Simulation summary

bare Ge(100)-p(2×2), buckled-dimer reconstruction, reaction MeOH → OMe* + H* (dissociative adsorption), surface cell area 1.28 nm² by r²SCAN+rVV10 (remark: this method missed its lab check on barriers) → activation energy from the adsorbed state 0.83 eV, apparent barrier referenced to separated reactants -0.05 eV, reverse activation barrier Ea(rev) 1.22 eV
α-cristobalite SiO₂(101) at a single-silanol coverage of 4.9 groups/nm², etch step (*NH)Si(CH3)3 + HF(g) + H2O(g) → *NH2 + H2O(g) + SiF(CH3)3(g) (HF breaking the last Si-N back bond, with H2O as the proton's relay), 1.63 nm² supercell by RPBE//r²SCAN+rVV10 (remark: r2SCAN+rVV10 missed its lab check on barriers) → activation energy from the adsorbed state 0.84 eV, ΔE‡ measured from the separated reactants 0.09 eV, transition-state energy relative to the adsorbed products 1.24 eV
amorphous Si3N4 with 4.3 NH2 and 4.3 NH per nm², etch step (*N)2Si(OH)2 + H2O(g) + H2O(g) → (*N)Si(OH)3 + *NH + H2O(g) (H2O breaking the Si-N back bond, with a second H2O as the proton's relay; once the site has reacted with 1 H2O), at the Si that starts bonded to O at 1.63, O at 1.66, N at 1.75 and N at 1.79 Å, whose 1.75 Å bond breaks, 1.16 nm² cell by rev-vdW-DF2//r²SCAN+rVV10 (remark: r2SCAN+rVV10 missed its lab check on barriers; its edge-sharing tetrahedra may be unusually reactive; one patch of a glass that a learned potential made; one site of one small amorphous model; the surface is metastable, as it has a lower form) → activation energy from the adsorbed state 1.78 eV, ΔE‡ measured from the separated reactants 0.60 eV, transition-state energy relative to the adsorbed products 0.39 eV
hydroxylated anatase TiO2(001), with 4.7 terminal OH per nm², reaction O-Ti(OMe)3* + H2O → O-Ti(OH)(OMe)2* + MeOH (co-reactant's ligand exchange; following O-H* + Ti(OMe)4 → O-Ti(OMe)3* + MeOH; the grafted Ti is bonded to one O and one OH of the surface), 1.28 nm² cell by RPBE//r²SCAN+rVV10 (remark: r2SCAN+rVV10 missed its lab check on barriers; a higher saddle may lie on the way; the barrier may be largely the molecule's release from another site; the saddle covers only a later part of the step) → activation energy from the adsorbed state 0.19 eV, apparent barrier referenced to separated reactants 0.09 eV, overall reaction barrier, maximum energy rise from any state to a subsequent state, including product desorption 0.19 eV
clean InAs(110), reaction Bi (adatom) + As (top layer) → Bi (top layer) + As (adatom) (an adatom's exchange into the top layer), 1.57 nm² cell by rev-vdW-DF2//r²SCAN+rVV10 (remark: not checked against measurements) → activation barrier 0.74 eV, reverse reaction barrier measured from an intermediate 0.44 eV
Si(100) 2×1 with both atoms of every dimer bearing one Br, etch step (*Si)2(*SiBr)SiBr + H(g) → (*Si)(*SiBr)SiHBr + *Si• (H• breaking the Si-Si back bond), surface unit cell of 1.18 nm² by r²SCAN+rVV10 (remark: this method missed its lab check on barriers; semilocal DFT tends to lower or remove radicals' barriers; the saddle may be that of another motion) → activation energy from the adsorbed state 0.03 eV, energy of the TS referenced to the separated reactants -0.06 eV, barrier height for the reverse reaction 0.73 eV, overall barrier (largest rise from any state to a later one) 0.03 eV
clean (111) surface of Cu, reaction Br* + H* → HBr (ligand's removal by adsorbed hydrogen; following HBr → Br* + H*), surface cell area 0.88 nm² by r²SCAN+rVV10 (remark: not checked against measurements; no saddle was found) → activation barrier 1.99 eV
H-covered AlN(0001), reaction AlCH3(g) + H* → AlH(CH3)* (insertion in a surface bond) at a surface Al atom, H on three top atoms in four, 1.00 nm² cell by ωB97M-V//r²SCAN+rVV10 (remark: not checked against measurements) → activation energy from the adsorbed state 1.58 eV, apparent barrier referenced to separated reactants -1.37 eV, reverse activation barrier Ea(rev) 1.31 eV
hydroxylated α-Al2O3(1-102), with 4.1 terminal OH and 4.1 bridging OH per nm², etch step HCl(g) → Cl (on 1 Al) + H (on 1 OH) (HCl splitting its H-Cl bond, starting over Al and O), 1.22 nm² cell by r²SCAN+rVV10 (remark: not checked against measurements; no saddle was found) → activation energy relative to the start of the reaction path 0.00 eV
GaN(101̄0) surface with one NH₂ bonded to each topmost Ga atom and one H to each topmost N atom, reaction NH2* + H2O2 → OOH* + NH3 (surface group's replacement), 0.99 nm² surface cell by rev-vdW-DF2//r²SCAN+rVV10 (remark: not checked against measurements) → activation energy from the adsorbed state 0.80 eV, E(TS) − E(separated reactants) -0.02 eV, reverse activation energy from an intermediate 0.29 eV
otherwise Cl-passivated Ge(001)-2×1 surface, reaction Br* + H* → HBr(g) (recombinative desorption) at the two atoms of one dimer (Ge-Br and Sn-H), surface cell area 2.56 nm² by RPBE//r²SCAN+rVV10 (remark: r2SCAN+rVV10 missed its lab check on barriers) → activation barrier 1.04 eV, barrier for the back reaction of the adsorbed products 0.29 eV, overall reaction barrier, maximum energy rise from any state to a subsequent state, including product desorption 1.04 eV
Ge-capped Si(001)-(2×1) surface, otherwise clean, reaction SnH2* → SnH* + H* (decomposition of an adsorbed fragment; the group's H moves to a surface Ge atom that is two bonds from its site) bridging the two atoms of one dimer (Ge and Ge), 2.36 nm² surface cell by RPBE//r²SCAN+rVV10 (remark: r2SCAN+rVV10 missed its lab check on barriers) → activation energy 0.46 eV, reverse activation barrier Ea,r 0.91 eV
bare SnO₂ rutile (110), etch step NF3(g) → 2 F (each on 1 Sn) + NF (on 1 O) (NF3 breaking its N-F bond), 1.29 nm² supercell by r²SCAN+rVV10 (remark: not checked against measurements; sensitive to the slab's thickness) → activation energy from the adsorbed state 0.09 eV, ΔE‡ measured from the separated reactants -0.42 eV, backward barrier 3.23 eV, overall energy barrier (largest rise from any state to a later one) 0.09 eV